Computed values

r²SCAN run on fluorite-type AuAl2, neutral interstitial aluminum, supercell size: 24 atoms finished: mean density of states in a window of roughly ±0.4 eV centred on EF = 0.221 states/eV per atom
GGA-PBE run on HfZrNbN3 [C2], substitutional oxygen impurity at the nitrogen site (site 1 of 3), substituted fraction x = 1/15 finished: mean density of states in a window of roughly ±0.4 eV centred on EF = 0.334 states/eV per atom
GGA-PBEsol run on B2 ScAl [Pm-3m] finished: mean density of states in a window of roughly ±0.4 eV centred on EF = 0.491 states/eV per atom
GGA-PBEsol run on Li3Ag3Sn2 [Pmmm], Zn substituting for Ag (site 1 of 3), 8.33% Zn finished: mean density of states in a window of roughly ±0.4 eV centred on EF = 0.308 states/eV per atom
GGA-PBE run on Hf3ZrC4 [Pmmm], Na substituting for Zr, 1 in 4 finished: mean density of states in a window of roughly ±0.4 eV centred on EF = 0.260 states/eV per atom
optB86b-vdW run on TaMoSe4 [P-6m2], substitutional chlorine impurity at the selenium site (next to 3 Ta), substituted fraction x = 1/16 finished: mean density of states in a window of roughly ±0.4 eV centred on EF = 0.251 states/eV per atom
RPBE run on Ti2GeSi3 [C2221] finished: mean density of states in a window of roughly ±0.4 eV centred on EF = 0.349 states/eV per atom
GGA-PBEsol run on NbSi2 [P3_212], neutral niobium vacancy, supercell size: 27 atoms (remark: doubtful: the average over energy may be far from the value at the Fermi level itself, and can even change the other way) finished: mean density of states in a window of roughly ±0.4 eV centred on EF = 0.333 states/eV per atom
GFN1-xTB (tight binding) run on NbS2, neutral niobium vacancy in a sheet, supercell size: 36 atoms finished: mean density of states in a window of roughly ±0.4 eV centred on EF = 0.905 states/eV per atom
GGA-PBEsol run on Sn4Si4C5Ge3 [Pm], substitutional boron impurity at the carbon site (next to 2 Si and 2 Sn), substituted fraction x = 1/10 finished: mean density of states in a window of roughly ±0.4 eV centred on EF = 0.118 states/eV per atom
LDA+SOC run on ThB6 [Pm-3m], substitutional zirconium impurity at the thorium site, substituted fraction x = 1/4 finished: mean density of states in a window of roughly ±0.4 eV centred on EF = 0.241 states/eV per atom
GGA-PBE run on YCuAs2 [P4/nmm], substitutional silicon impurity at the arsenic site (8-fold site), substituted fraction x = 1/16 finished: mean density of states in a window of roughly ±0.4 eV centred on EF = 0.210 states/eV per atom
DFT-LDA run on Ag2AlGaO2Se2 [Pm] finished: mean density of states in a window of roughly ±0.4 eV centred on EF = 0.238 states/eV per atom
LAK run on IrAl3 [P6_3/mmc], substitutional zinc impurity at the aluminum site (3-fold site), 16.7% Zn doping finished: mean density of states in a window of roughly ±0.4 eV centred on EF = 0.137 states/eV per atom
GGA-PBE run on NaCl-type LuSe finished: mean density of states in a window of roughly ±0.4 eV centred on EF = 0.458 states/eV per atom
GGA-PBEsol run on millerite (NiS) [R3m] finished: mean density of states in a window of roughly ±0.4 eV centred on EF = 0.502 states/eV per atom